{"formula": "LiCdGaS3", "sg": "Cc", "xc": "HSE06", "calculated Eg (direct) [eV]": 3.50}
{"formula": "Ba3Au(PF6)8", "sg": "Fmm2", "xc": "r²SCAN", "density [g/cm^3]": 3.36, "formation energy ΔEcp relative to the most competing phases [meV/atom]": 32, "cohesive energy per atom [eV atom⁻¹]": 4.25}